When the reaction O-H* + O-Zn(OH)* → (O)2Zn* + H2O (condensation; following O-H* + ZnMe2 → O-ZnMe* + CH4 and then O-ZnMe* + H2O → O-Zn(OH)* + CH4; the grafted Zn is bonded to one O and one OH of the surface) on hydroxylated wz-ZnO(0001) with 5.6 bridging OH per nm² (lateral cell area of 1.08 nm²) is calculated with r2SCAN+rVV10 (remark: may be largely strain; the polar slab has an unscreened field), the length of the new Zn-O bond in the product is 1.92 Å.